{"compound": "TiNbC2", "space_group": "R-3m, No. 166", "system": "Cd in dilute solid solution", "method": "DFT (r2SCAN)", "heat of solution of Cd [eV]": 4.59, "heat of solution of Cd at saturation [eV]": 4.59, "change of volume by one atom of Cd [Å³]": 4.2}
{"compound": "Zr8N5", "space_group": "P-4m2, No. 115", "system": "Cd in dilute solid solution", "method": "DFT (r2SCAN)", "heat of solution of Cd [eV]": 2.00, "heat of solution of Cd at saturation [eV]": 2.22, "change of volume by one atom of Cd [Å³]": 0.5}
{"compound": "Hf5MoN6", "space_group": "C2/m, No. 12", "system": "Cd in dilute solid solution", "method": "DFT (r2SCAN)", "heat of solution of Cd [eV]": 1.31, "heat of solution of Cd at saturation [eV]": 1.31, "change of volume by one atom of Cd [Å³]": 3.1}